First-principles data

Calculations on CuBiO₃ in #62 with HSE06 (remark: doubtful) yield a computed direct band gap of 0.356 eV.